Bi3SeBr7 [P3m1]
functional: r2SCAN+rVV10
V/N: 33.9 Å³ per atom